Simulation summary

[WC] Sn₃Si₆C (Imm2, orthorhombic) (remark: doubtful: the k-mesh, or the interpolation on it, may be too coarse): density of states within about 0.2 eV of the Fermi level = 0.128 states/eV per atom
[GW (G₀W₀@PBEsol)] Nb (Im3̄m, cubic): theoretical band gap = 0.00 eV; vs experiment: band gap = 0 eV (a metal, no gap)
[PET-MAD-S 1.6+D3(BJ) (machine-learned potential)] B2ClBr5 (Pm): bulk modulus = 8 GPa
[HSE06 hybrid DFT] B-Ta₂O₅, -4.5% uniaxial strain along [100]: electron effective mass = 1.25 electron masses